Compound & System & Theory & Remark & Result \\
\hline
amorphous InGaZnO4 quenched at 270 K/ps & Zn atom (bonded to 4 O; to 5 O without the defect; 3.49 Å from the defect) at interstitial H (charge -1; as a hydroxyl; nearest metals Ga at 2.4 Å, In at 2.6 Å, In at 2.6 Å, Zn at 3.0 Å and Ga at 3.2 Å) & HSE06 on r2SCAN geometries & such values missed their lab check; a learned potential made the glass; it may ionize in a larger cell; metals trap two of the electrons, and in HSE06 such forms are almost never as stable as charge +1; includes a lasting rearrangement of the glass & quadrupole coupling C_Q of ⁶⁷Zn 35.4 MHz \\
a-Ga-Zn-O (cation ratio Ga:Zn = 1:5) & Zn atom (bonded to 4 O; 2.12 Å from the defect) at an O vacancy (charge +2; the missing O was bonded to 1 Ga and 3 Zn; nearest metals Zn at 2.1 Å, Zn at 2.2 Å, Zn at 2.3 Å, Ga at 2.4 Å and Zn at 3.5 Å) & HSE06 on r2SCAN geometries & such values missed their lab check; a learned potential made the glass; includes a lasting rearrangement of the glass & quadrupole coupling C_Q of ⁶⁷Zn 36.0 MHz \\
amorphous 10:1:1 indium-gallium-zinc oxide & Zn atom (bonded to 4 O; 2.20 Å from the defect) at an O vacancy holding two H (charge +2; as one H on metal and a hydroxyl; the missing O was bonded to 2 In, 1 Ga and 1 Zn; nearest metals In at 2.1 Å, Zn at 2.2 Å, In at 2.2 Å, Ga at 2.4 Å and Ga at 3.7 Å) & LAK on r2SCAN geometries & such values missed their lab check; a learned potential made the glass & quadrupole coupling C_Q of ⁶⁷Zn 33.1 MHz \\
amorphous In-Ga-Zn oxide (In:Ga:Zn = 1:1:4) & Zn atom (bonded to 4 O; 3.09 Å from the defect) at an O vacancy (charge +2; the missing O was bonded to 1 In, 1 Ga and 1 Zn; nearest metals In at 2.2 Å, Zn at 2.3 Å, Ga at 2.8 Å, Zn at 3.1 Å and Zn at 3.4 Å) & DFT (r2SCAN) & such values missed their lab check; a learned potential made the glass; the sign means little, as η is near 1 & quadrupole coupling C_Q of ⁶⁷Zn 19.1 MHz; field-gradient asymmetry η 0.99 \\
a-In-Zn-O (cation ratio In:Zn = 1:3) & Zn atom (bonded to 4 O at 1.99 to 2.01 Å), defect-free, quenched sample 2 & LAK on r2SCAN geometries & such values missed their lab check; a learned potential made the glass & quadrupole coupling C_Q of ⁶⁷Zn -12.8 MHz \\
amorphous 3:1:2 indium-gallium-zinc oxide & Zn atom (bonded to 4 O; 2.54 Å from the defect) at an O vacancy (charge +2; the missing O was bonded to 2 In and 2 Zn; nearest metals Zn at 2.1 Å, In at 2.4 Å, In at 2.5 Å, Zn at 2.5 Å and In at 3.2 Å) & HSE06 on r2SCAN geometries & such values missed their lab check; a learned potential made the glass & quadrupole coupling C_Q of ⁶⁷Zn 21.0 MHz \\
amorphous 1:3:6 indium-gallium-zinc oxide & Zn atom (bonded to 4 O at 1.91 to 2.04 Å), defect-free, quenched sample 1 & r2SCAN with semicore states & such values missed their lab check; a learned potential made the glass & quadrupole coupling C_Q of ⁶⁷Zn 20.5 MHz \\
amorphous 1:4:1 indium-gallium-zinc oxide & Zn atom (bonded to 4 O; 3.03 Å from the defect) at an O vacancy holding two H (charge +2; as one H on metal and a hydroxyl; the missing O was bonded to 1 In and 2 Ga; nearest metals Ga at 1.6 Å, Ga at 2.0 Å, In at 2.6 Å, Ga at 3.2 Å and Ga at 3.3 Å) & HSE06 on r2SCAN geometries & such values missed their lab check; a learned potential made the glass & quadrupole coupling C_Q of ⁶⁷Zn 31.3 MHz \\
amorphous 1:2:1 indium-gallium-zinc oxide & Zn atom (bonded to 4 O at 1.92 to 2.05 Å), defect-free, quenched sample 4 & r2SCAN with semicore states & such values missed their lab check; a learned potential made the glass & quadrupole coupling C_Q of ⁶⁷Zn -21.0 MHz \\
amorphous 5:1:6 indium-gallium-zinc oxide & Zn atom (bonded to 4 O; 2.63 Å from the defect) at interstitial H (charge +1; as a hydroxyl; nearest metals Zn at 2.5 Å, Zn at 2.6 Å, In at 2.7 Å, In at 3.0 Å and Zn at 3.3 Å) & DFT (r2SCAN) & such values missed their lab check; a learned potential made the glass & quadrupole coupling C_Q of ⁶⁷Zn -19.7 MHz; field-gradient asymmetry η 0.80 \\
amorphous 1:1:2 indium-gallium-zinc oxide & Zn atom (bonded to 4 O at 1.92 to 2.01 Å), defect-free, quenched sample 2 & LAK on r2SCAN geometries & such values missed their lab check; a learned potential made the glass & quadrupole coupling C_Q of ⁶⁷Zn 21.4 MHz \\
a-In-Zn-O (cation ratio In:Zn = 1:5) & Zn atom (bonded to 5 O; 3.58 Å from the defect) at an O vacancy (charge 0; the missing O was bonded to 3 In and 2 Zn; nearest metals In at 1.5 Å, Zn at 2.2 Å, Zn at 2.3 Å, In at 2.6 Å and In at 2.6 Å) & DFT (r2SCAN) & such values missed their lab check; a learned potential made the glass & quadrupole coupling C_Q of ⁶⁷Zn 15.0 MHz; field-gradient asymmetry η 0.85 \\
amorphous 3:1:1 indium-gallium-zinc oxide & Zn atom (bonded to 5 O at 1.91 to 2.37 Å), defect-free, quenched sample 3 & DFT (r2SCAN) & such values missed their lab check; a learned potential made the glass & quadrupole coupling C_Q of ⁶⁷Zn 43.5 MHz; field-gradient asymmetry η 0.38 \\
amorphous 2:1:2 indium-gallium-zinc oxide & Zn atom (bonded to 4 O; 3.77 Å from the defect) at interstitial H (charge -1; as H on metal; nearest metals Zn at 1.7 Å, In at 1.8 Å, In at 2.4 Å, In at 3.1 Å and Zn at 3.6 Å) & LAK on r2SCAN geometries & such values missed their lab check; a learned potential made the glass; usually not the lowest form at this charge & quadrupole coupling C_Q of ⁶⁷Zn -24.5 MHz \\
amorphous In-Ga-Zn oxide (In:Ga:Zn = 4:2:3) & Zn atom (bonded to 5 O at 2.05 to 2.22 Å), defect-free, quenched sample 2 & r2SCAN with semicore states & such values missed their lab check; a learned potential made the glass; the sign means little, as η is near 1 & quadrupole coupling C_Q of ⁶⁷Zn -9.8 MHz \\
amorphous In-Zn oxide (In:Zn = 1:1) & Zn atom (bonded to 4 O; 3.47 Å from the defect) at an O vacancy holding one H (charge +1; as H on metal; the missing O was bonded to 3 In and 1 Zn; nearest metals In at 2.0 Å, In at 2.3 Å, In at 2.5 Å, Zn at 2.6 Å and Zn at 2.6 Å) & DFT (r2SCAN) & such values missed their lab check; a learned potential made the glass & quadrupole coupling C_Q of ⁶⁷Zn 21.8 MHz; field-gradient asymmetry η 0.48 \\